DFT results

PBEsol predicts that CaRu2S5O (space group Cm, No. 8) (under uniaxial strain of -1% in the [100] direction) has a volume per atom of 16 Å3/atom.